The reaction N-H* + Hf(NEtMe)4 → N-Hf(NEtMe)3* + HNEtMe (first ligand exchange) on TiN(111) capped by a complete NH layer occupying the next N layer's sites (slab model with a 0.93 nm² lateral cell) was studied in RPBE//r2SCAN+rVV10 (remark: r2SCAN+rVV10 missed its lab check on barriers; crowded by its periodic images), where its barrier height referenced to the adsorbed state equals 2.12 eV, its transition state energy with respect to the isolated reactants equals 2.89 eV and its E_b,rev referenced to the adsorbed products equals -0.32 eV. The reaction PH3(g) → PH2* + H* (dissociative adsorption) at two neighbouring top atoms (bare Si and bare Si) on otherwise H-covered 4H-SiC(0001) (0.98 nm² cell) was studied in rev-vdW-DF2//r2SCAN+rVV10 (remark: r2SCAN+rVV10 missed its lab check on barriers; a spin crossing wasn't calculated), where its barrier height referenced to the adsorbed state equals 0.07 eV and its ΔE‡_rev equals 2.16 eV.